crystal & case & method & result \\
\hline
an isolated pair of neutral K and Y atoms & lowest electronic state found, spin-unrestricted & scalar-relativistic r2SCAN & S² expectation value at an internuclear distance of 0.25 Å 2.03; S² expectation value at an internuclear distance of 0.3 Å 2.19; S² expectation value at an internuclear distance of 0.35 Å 2.03; S² expectation value at an internuclear distance of 0.4 Å 0.00; S² expectation value at an internuclear distance of 0.45 Å 0.00; S² expectation value at an internuclear distance of 0.5 Å 0.00 \\
isolated system of one neutral aluminum atom and one neutral germanium atom & unrestricted formalism, lowest electronic state obtained & scalar-relativistic r2SCAN & S² expectation value at an internuclear distance of 1.8 Å 0.79; S² expectation value at an internuclear distance of 2 Å 3.75; S² expectation value at an internuclear distance of 2.2 Å 3.75 \\
isolated system of one neutral magnesium atom and one neutral lead atom & unrestricted formalism, lowest electronic state obtained & scalar-relativistic r2SCAN & S² expectation value at an internuclear distance of 0.6 Å 0.00; S² expectation value at an internuclear distance of 0.7 Å 0.00; S² expectation value at an internuclear distance of 0.8 Å 0.57; S² expectation value at an internuclear distance of 0.9 Å 0.48; S² expectation value at an internuclear distance of 1 Å 2.01; S² expectation value at an internuclear distance of 1.1 Å 2.01 \\
an isolated pair of neutral Ne and Br atoms & lowest electronic state found, spin-unrestricted & scalar-relativistic r2SCAN & S² expectation value at an internuclear distance of 1.6 Å 0.75; S² expectation value at an internuclear distance of 1.8 Å 0.75; S² expectation value at an internuclear distance of 2 Å 0.75; S² expectation value at an internuclear distance of 2.2 Å 0.75; S² expectation value at an internuclear distance of 2.4 Å 0.75; S² expectation value at an internuclear distance of 2.6 Å 0.75 \\
isolated system of one neutral boron atom and one neutral neon atom & unrestricted formalism, lowest electronic state obtained & scalar-relativistic r2SCAN & S² expectation value at an internuclear distance of 0.25 Å 3.75; S² expectation value at an internuclear distance of 0.3 Å 3.75; S² expectation value at an internuclear distance of 0.35 Å 3.75; S² expectation value at an internuclear distance of 0.4 Å 0.75; S² expectation value at an internuclear distance of 0.45 Å 0.75; S² expectation value at an internuclear distance of 0.5 Å 0.75 \\
isolated system of one neutral magnesium atom and one neutral germanium atom & unrestricted formalism, lowest electronic state obtained & scalar-relativistic r2SCAN & S² expectation value at an internuclear distance of 0.2 Å 2.00; S² expectation value at an internuclear distance of 0.25 Å 0.00; S² expectation value at an internuclear distance of 0.3 Å 0.00; S² expectation value at an internuclear distance of 0.35 Å 0.00; S² expectation value at an internuclear distance of 0.4 Å 0.00; S² expectation value at an internuclear distance of 0.45 Å 0.00 \\
isolated system of one neutral manganese atom and one neutral gold atom & unrestricted formalism, lowest electronic state obtained & scalar-relativistic r2SCAN & S² expectation value at an internuclear distance of 0.3 Å 0.00; S² expectation value at an internuclear distance of 0.35 Å 0.00; S² expectation value at an internuclear distance of 0.4 Å 0.00; S² expectation value at an internuclear distance of 0.45 Å 0.00; S² expectation value at an internuclear distance of 0.5 Å 2.01; S² expectation value at an internuclear distance of 0.6 Å 2.33 \\
isolated system of one neutral potassium atom and one neutral manganese atom & unrestricted formalism, lowest electronic state obtained & scalar-relativistic r2SCAN & S² expectation value at an internuclear distance of 1.8 Å 6.14; S² expectation value at an internuclear distance of 2 Å 6.23; S² expectation value at an internuclear distance of 2.2 Å 6.32; S² expectation value at an internuclear distance of 2.4 Å 6.42; S² expectation value at an internuclear distance of 2.6 Å 6.51; S² expectation value at an internuclear distance of 2.8 Å 6.59 \\
isolated system of one neutral oxygen atom and one neutral fluorine atom & unrestricted formalism, lowest electronic state obtained & scalar-relativistic r2SCAN & S² expectation value at an internuclear distance of 0.3 Å 3.75; S² expectation value at an internuclear distance of 0.35 Å 3.75; S² expectation value at an internuclear distance of 0.4 Å 3.75; S² expectation value at an internuclear distance of 0.45 Å 3.75; S² expectation value at an internuclear distance of 0.5 Å 3.75; S² expectation value at an internuclear distance of 0.6 Å 3.75 \\
isolated system of one neutral lithium atom and one neutral magnesium atom & unrestricted formalism, lowest electronic state obtained & scalar-relativistic r2SCAN & S² expectation value at an internuclear distance of 2 Å 0.78; S² expectation value at an internuclear distance of 2.2 Å 0.77; S² expectation value at an internuclear distance of 2.4 Å 0.77; S² expectation value at an internuclear distance of 2.6 Å 0.77 \\
isolated system of one neutral phosphorus atom and one neutral rhenium atom & unrestricted formalism, lowest electronic state obtained & scalar-relativistic r2SCAN & S² expectation value at an internuclear distance of 2 Å 2.21 \\
isolated system of one neutral potassium atom and one neutral copper atom & unrestricted formalism, lowest electronic state obtained & scalar-relativistic r2SCAN & S² expectation value at an internuclear distance of 0.2 Å 2.01; S² expectation value at an internuclear distance of 0.25 Å 0.00; S² expectation value at an internuclear distance of 0.3 Å 0.00; S² expectation value at an internuclear distance of 0.35 Å 0.00; S² expectation value at an internuclear distance of 0.4 Å 2.01; S² expectation value at an internuclear distance of 0.45 Å 2.02 \\
an isolated pair of neutral Br and Rh atoms & lowest electronic state found, spin-unrestricted & scalar-relativistic r2SCAN & S² expectation value at an internuclear distance of 0.3 Å 1.00; S² expectation value at an internuclear distance of 0.45 Å 0.00; S² expectation value at an internuclear distance of 0.5 Å 0.00; S² expectation value at an internuclear distance of 0.6 Å 0.00; S² expectation value at an internuclear distance of 0.7 Å 0.00; S² expectation value at an internuclear distance of 0.8 Å 0.00 \\
an isolated pair of neutral He and Ge atoms & lowest electronic state found, spin-unrestricted & scalar-relativistic r2SCAN & S² expectation value at an internuclear distance of 2.2 Å 2.01; S² expectation value at an internuclear distance of 2.4 Å 2.00 \\
an isolated pair of neutral Os and Pt atoms & lowest electronic state found, spin-unrestricted & scalar-relativistic r2SCAN & S² expectation value at an internuclear distance of 1 Å 6.01; S² expectation value at an internuclear distance of 1.1 Å 2.01; S² expectation value at an internuclear distance of 1.2 Å 2.01; S² expectation value at an internuclear distance of 1.3 Å 0.00; S² expectation value at an internuclear distance of 1.4 Å 0.00; S² expectation value at an internuclear distance of 1.5 Å 0.00 \\
isolated system of one neutral oxygen atom and one neutral selenium atom & unrestricted formalism, lowest electronic state obtained & scalar-relativistic r2SCAN & S² expectation value at an internuclear distance of 0.45 Å 2.01; S² expectation value at an internuclear distance of 0.5 Å 0.00; S² expectation value at an internuclear distance of 0.6 Å 0.00; S² expectation value at an internuclear distance of 0.7 Å 2.01; S² expectation value at an internuclear distance of 0.8 Å 2.01; S² expectation value at an internuclear distance of 0.9 Å 2.01 \\
isolated system of one neutral lithium atom and one neutral argon atom & unrestricted formalism, lowest electronic state obtained & scalar-relativistic r2SCAN & S² expectation value at an internuclear distance of 0.25 Å 0.75; S² expectation value at an internuclear distance of 0.3 Å 0.75; S² expectation value at an internuclear distance of 0.35 Å 0.75; S² expectation value at an internuclear distance of 0.4 Å 0.75; S² expectation value at an internuclear distance of 0.45 Å 0.75; S² expectation value at an internuclear distance of 0.5 Å 0.75 \\
isolated system of one neutral manganese atom and one neutral tungsten atom & unrestricted formalism, lowest electronic state obtained & scalar-relativistic r2SCAN & S² expectation value at an internuclear distance of 1.3 Å 0.76; S² expectation value at an internuclear distance of 1.4 Å 0.78; S² expectation value at an internuclear distance of 1.5 Å 0.79; S² expectation value at an internuclear distance of 1.6 Å 0.91; S² expectation value at an internuclear distance of 1.8 Å 2.42; S² expectation value at an internuclear distance of 2 Å 3.55 \\
isolated system of one neutral gallium atom and one neutral tin atom & unrestricted formalism, lowest electronic state obtained & scalar-relativistic r2SCAN & S² expectation value at an internuclear distance of 0.3 Å 0.75; S² expectation value at an internuclear distance of 0.35 Å 1.75; S² expectation value at an internuclear distance of 0.4 Å 0.75; S² expectation value at an internuclear distance of 0.45 Å 0.76; S² expectation value at an internuclear distance of 0.5 Å 0.75; S² expectation value at an internuclear distance of 0.6 Å 0.76 \\
homonuclear pair of neutral krypton atoms in isolation & unrestricted formalism, lowest electronic state obtained & scalar-relativistic r2SCAN & S² expectation value at an internuclear distance of 2.2 Å 0.00; S² expectation value at an internuclear distance of 2.4 Å 0.00; S² expectation value at an internuclear distance of 2.6 Å 0.00; S² expectation value at an internuclear distance of 2.8 Å 0.00; S² expectation value at an internuclear distance of 3 Å 0.00; S² expectation value at an internuclear distance of 3.25 Å 0.00 \\
isolated system of one neutral cobalt atom and one neutral nickel atom & unrestricted formalism, lowest electronic state obtained & scalar-relativistic r2SCAN & S² expectation value at an internuclear distance of 0.6 Å 3.75; S² expectation value at an internuclear distance of 0.7 Å 3.75; S² expectation value at an internuclear distance of 0.8 Å 3.75; S² expectation value at an internuclear distance of 0.9 Å 3.75; S² expectation value at an internuclear distance of 1 Å 3.76; S² expectation value at an internuclear distance of 1.1 Å 3.77 \\
isolated system of one neutral chlorine atom and one neutral vanadium atom & unrestricted formalism, lowest electronic state obtained & scalar-relativistic r2SCAN & S² expectation value at an internuclear distance of 0.2 Å 2.02; S² expectation value at an internuclear distance of 0.25 Å 0.00; S² expectation value at an internuclear distance of 0.3 Å 0.00; S² expectation value at an internuclear distance of 0.35 Å 0.00; S² expectation value at an internuclear distance of 0.4 Å 2.00; S² expectation value at an internuclear distance of 0.45 Å 2.01 \\
an isolated pair of neutral Ar and Y atoms & lowest electronic state found, spin-unrestricted & scalar-relativistic r2SCAN & S² expectation value at an internuclear distance of 2 Å 0.82; S² expectation value at an internuclear distance of 2.2 Å 1.20; S² expectation value at an internuclear distance of 2.4 Å 1.22; S² expectation value at an internuclear distance of 2.6 Å 1.23; S² expectation value at an internuclear distance of 2.8 Å 1.23; S² expectation value at an internuclear distance of 3 Å 1.23 \\
an isolated pair of neutral Mg and Rb atoms & lowest electronic state found, spin-unrestricted & scalar-relativistic r2SCAN & S² expectation value at an internuclear distance of 1.1 Å 0.85; S² expectation value at an internuclear distance of 1.2 Å 0.82; S² expectation value at an internuclear distance of 1.3 Å 0.81; S² expectation value at an internuclear distance of 1.4 Å 0.80; S² expectation value at an internuclear distance of 1.5 Å 0.79; S² expectation value at an internuclear distance of 1.6 Å 0.79 \\